Computed values

r2SCAN gives calcium iridium silicide (CaIr3Si2) (No. 74) (remark: metallic, and in good metals electrons carry most of the heat) a B/G of 1.92, a longitudinal wave velocity of 5.34 km/s, a S-wave velocity VS of 2.96 km/s, an average speed of sound of 3.29 km/s, a Debye temperature θD of 389 K and a minimum lattice thermal conductivity of 0.98 W/(m·K).